Simulation summary

| Crystal | Symmetry | Functional | Result |
|---|---|---|---|
| strontium silver copper fluoride SrAg₂CuF₆ | P2₁/c, No. 14 | HSE06 hybrid DFT | calculated smallest direct band-gap energy Eg,dir 3.87 eV |
| Ra2HfSe4 | I4/mmm | HSE06 hybrid DFT | calculated smallest direct band-gap energy Eg,dir 1.39 eV; calculated band-gap energy (incl. SOC) 1.18 eV; calculated lowest direct bandgap including spin-orbit interaction 1.18 eV |
| CdFeCr4S8 | F-43m | HSE06 hybrid DFT | calculated smallest direct band-gap energy Eg,dir 2.06 eV |
| C₇H₇BrO₂ | P2₁, No. 4 | HSE06 hybrid DFT | calculated smallest direct band-gap energy Eg,dir 5.85 eV; calculated band-gap energy (incl. SOC) 5.78 eV |
| C₁₆H₃₂CoN₂O₁₆P₄ | P1̄, No. 2 | HSE06 hybrid DFT | calculated smallest direct band-gap energy Eg,dir 4.91 eV |
| silver scandium sulfide AgSc₅S₈ | F4̄3m, No. 216 | HSE06 hybrid DFT | calculated smallest direct band-gap energy Eg,dir 2.41 eV; calculated band-gap energy (incl. SOC) 2.40 eV |
| CdO₇P₂Sr | P2₁/c, No. 14 | HSE06 hybrid DFT | calculated smallest direct band-gap energy Eg,dir 5.68 eV; calculated band-gap energy (incl. SOC) 5.68 eV |
| RbNaLiSb | R3m | HSE06 hybrid DFT | calculated smallest direct band-gap energy Eg,dir 0.72 eV; calculated band-gap energy (incl. SOC) 0.48 eV; calculated lowest direct bandgap including spin-orbit interaction 0.53 eV |
| TlIn3Br4 | Cmmm | HSE06 hybrid DFT | calculated smallest direct band-gap energy Eg,dir 1.63 eV; calculated band-gap energy (incl. SOC) 1.52 eV; calculated lowest direct bandgap including spin-orbit interaction 1.52 eV |
| silver manganese telluride Ag₁₄Mn₂Te₉ | P1̄, No. 2 | HSE06 hybrid DFT | calculated smallest direct band-gap energy Eg,dir 0.67 eV |
| Mn3O2F4 | P-1 | HSE06 hybrid DFT | calculated smallest direct band-gap energy Eg,dir 1.51 eV |
| MgFeV(P2O7)2 | P1 | HSE06 hybrid DFT | calculated smallest direct band-gap energy Eg,dir 3.00 eV |
| C₇H₁₇CoF₃N₅O₆S | P2₁, No. 4 | r2SCAN+rVV10 | calculated smallest direct band-gap energy Eg,dir 3.21 eV |
| lanthanum yttrium scandium sulfide LaY₂ScS₆ | R3, No. 146 | HSE06 hybrid DFT | calculated smallest direct band-gap energy Eg,dir 3.46 eV; calculated band-gap energy (incl. SOC) 3.27 eV |
| C6H9Cl3O | P21/c | HSE06 hybrid DFT | calculated smallest direct band-gap energy Eg,dir 5.33 eV; calculated band-gap energy (incl. SOC) 5.31 eV |
| calcium rhenium nitride CaReN₃ | C2/c, No. 15 | HSE06 hybrid DFT | calculated smallest direct band-gap energy Eg,dir 2.96 eV; calculated band-gap energy (incl. SOC) 2.80 eV; calculated lowest direct bandgap including spin-orbit interaction 2.90 eV |
| La13Gd3O24 | P1 | HSE06 hybrid DFT | calculated smallest direct band-gap energy Eg,dir 5.12 eV |
| Fe₃O₁₆P₄Sb | Pm, No. 6 | HSE06 hybrid DFT | calculated smallest direct band-gap energy Eg,dir 0.61 eV |
| Ag₂CdGeTe₄ | I4̄, No. 82 | HSE06 hybrid DFT | calculated smallest direct band-gap energy Eg,dir 0.82 eV; calculated band-gap energy (incl. SOC) 0.57 eV; calculated lowest direct bandgap including spin-orbit interaction 0.57 eV |
| Cs3(HPO4)(H2PO4) | Cm | HSE06 hybrid DFT | calculated smallest direct band-gap energy Eg,dir 6.55 eV; calculated band-gap energy (incl. SOC) 6.56 eV |
| Bi3In5O12 | Ia-3d | HSE06 hybrid DFT | calculated smallest direct band-gap energy Eg,dir 3.74 eV; calculated band-gap energy (incl. SOC) 3.25 eV; calculated lowest direct bandgap including spin-orbit interaction 3.37 eV |
| NaO₅SiTa | C2/c, No. 15 | HSE06 hybrid DFT | calculated smallest direct band-gap energy Eg,dir 5.52 eV; calculated band-gap energy (incl. SOC) 5.44 eV; calculated lowest direct bandgap including spin-orbit interaction 5.47 eV |
| GeLa₂O₂S₃ | Pnma, No. 62 | HSE06 hybrid DFT | calculated smallest direct band-gap energy Eg,dir 3.74 eV; calculated band-gap energy (incl. SOC) 3.46 eV |
| Sr2(HF2)(PF6)F2 | P-1 | r2SCAN meta-GGA | calculated smallest direct band-gap energy Eg,dir 7.57 eV |